At the PBEsol level, HfV3O8 (Pmmm, no. 47) (lattice fixed to that of TiV3O8) shows a density of states within about 0.4 eV of the Fermi energy of 0.499 states/eV per atom, a spin polarization ratio near the Fermi energy of 82.52 % and a largest single-site spin moment (m_max) of 1.057 μB.

According to LDA, PbSi2S (Cm, no. 8) (at 3 GPa) has a density of states within about 0.4 eV of the Fermi energy of 0.276 states/eV per atom.